Sc in Cu at 550 K; r2SCAN; ΔG_seg at grain boundaries -0.839 eV; lowest site segregation energy ΔE_seg -0.983 eV; excess volume per solute atom 9.34 Å^3
CaF2 (110) [Fm-3m]/Sc2S3 (001) [Fddd] interface; r2SCAN+rVV10; ideal work of separation 0.852 J m-2; shortest distance across the interface 2.14 Å; potential step due to the interface dipole -2.88 eV